HSE06-D3//r²SCAN+rVV10 run on SrCp2 adsorbed on α-cristobalite SiO2(101) with 4.9 single silanols per nm², adsorbed as the whole molecule, 0.61 per square nanometre (remark: the same calculation in r2SCAN+rVV10 missed its lab check) finished: Ead (negative values indicate attraction to the surface) = -1.70 eV